First-principles data

Formula, Space group, Functional, Atomic volume [Å³ per atom]
Zr₄HfC₂N₃, "R3̄m, No. 166", SevenNet-0 (machine-learned potential), 12.5